Computed values

PtRhZn4 (space group C2/m); DFT (r2SCAN); number of electrons in occupied 4d states per Rh atom: 8.8; occupied Rh 4d band center relative to the Fermi level: -2.31 eV; number of electrons in occupied 5d states per Pt atom: 9.3; occupied Pt 5d band center relative to the Fermi level: -3.54 eV; number of electrons in occupied 3d states per Zn atom: 10; occupied Zn 3d band center relative to the Fermi level: -7.60 eV
Ag3O (space group P21/m); DFT (r2SCAN); real part of the dielectric function at 633 nm: 4.7; imaginary part of the dielectric constant at a wavelength of 633 nm: 8.9
Ni2Pt3Rh4 (space group C2/m); DFT (r2SCAN); Vzz(Ni): -2.66 ×10²¹ V/m²; electric field gradient asymmetry η at the nickel nucleus: 0.05; size of the Ni NMR quadrupolar coupling CQ: 10.4 MHz; highest Ni NQR frequency: 5.22 MHz
Ag4Y3Zn4 (space group Immm); DFT (r2SCAN); imaginary part of the interband dielectric function at 0.5 eV: 105; imaginary part of the interband dielectric function at 0.75 eV: 48; imaginary part of the interband dielectric function at 1 eV: 34; imaginary part of the interband dielectric function at 1.25 eV: 20; imaginary part of the interband dielectric function at 1.5 eV: 14; imaginary part of the interband dielectric function at 2 eV: 9.1
CuH4KSr (space group P21/m); DFT (r2SCAN); K0: 23 GPa
Cm4O3Br4 (space group Pmm2); r2SCAN+rVV10; total magnetization: 0.00 μB per formula unit
BaGeInIr (space group P4/nmm), 193Ir Mössbauer spectroscopy; DFT (r2SCAN); Ir Mössbauer shift δ (w.r.t. Ir metal): -0.45 mm/s
GaMgS4Y (space group Imma); r2SCAN shifted to the HSE06 gap; refractive index at 589 nm for light polarized along a: 2.54; refractive index along the b axis at 589 nm: 2.47; index of refraction for c-polarized light (589 nm): 2.48